wurtzite CoO(0001) with 5.7 bridging OH per nm² (a model of cobalt's native oxide) versus methylated amorphous SiO2 (a model of SiOCH), with 2.8 Si-CH3 and 1.4 OH per nm², initial uptake of bis(ethylcyclopentadienyl)ruthenium after the inhibitor butanethiol (100 Pa; a layer with a one-molecule gap in each cell wherever it stays), precursor at 10 Pa by transition-state theory on r2SCAN+rVV10 (no better than guessing on published processes) (remark: this method missed its lab check on sticking probabilities; first steps on ideal surfaces, not a film's selectivity; one patch of a glass that a learned potential made; the slab may have a lower form; this approach missed its lab check on selectivity; uptake on SiOCH may be too high; uptake on oxidised Co may be too low) -> log₁₀(r(oxidised Co)/r(SiOCH)), T = 250 °C -11.0, log₁₀(r(oxidised Co)/r(SiOCH)), T = 350 °C -10.1